First-principles data

1. fluorinated α-Al2O3(0001), with 15.3 bridging F per nm², recoil ejection of F from the surface, outermost F atom with 2 F-Al bonds to the surface, recoil along the outward surface normal, 1.37 nm² cell, 0 K: DFT (r2SCAN) mean length of its F-Al bonds to the surface (before the kick) 1.80 Å, initial Bader charge of the F recoil atom -0.86 e, average net atomic charge (Bader) per Al atom bonded to it before the recoil is applied 2.52 e
2. rhombohedral ZnInGaO4 in R3m, Si interstitial (Si_i): DFT (r2SCAN) (remark: the spin is unsure; a lower state may be missing; the guest may have taken a host atom's site) number of unpaired spins in charge state +3 1
3. polar orthorhombic (Pca21) ZrO2 with Al on 6.25% of the cation sites, compensating vacancies on 1.56% of the O sites and uncompensated vacancies on 1.56% of the O sites, stress-free, one quasi-random Zr30Al2O62 cell, uniform polarization reversal with the polar and spacer layers swapping roles: r2SCAN+rVV10 (remark: this method missed its lab check; real films switch at far lower fields) forward-switching intrinsic E_c, from the steepest gradient of the energy–polarization path 6.5 MV/cm, ideal coercive field from the steepest point of the switching energy profile, backward 1.7 MV/cm
4. Ru(0001)-p(2×2)-O (θ = 1/4, hcp sites), O atom (bonded to H and C; donating an H bond to O) of intact adsorbed hexafluoroacetylacetone (enol), coverage 0.99 × 10¹⁴ cm⁻²: r2SCAN+rVV10 internuclear distance of the oxygen-hydrogen bond 0.98 Å, internuclear distance of the oxygen-carbon bond 1.32 Å, H···A contact length of the donated hydrogen bond (A = O) 1.91 Å, z coordinate relative to the highest non-hydrogen atom of the slab without adsorbate 2.4 Å